DFT results

With MACE-MPA-0 (machine-learned potential), we obtain for a neutral O interstitial in Mg2CdZnSe4 (P3m1) (32-atom cell, from the pure elements) (remark: doubtful) a formation enthalpy of -0.87 eV.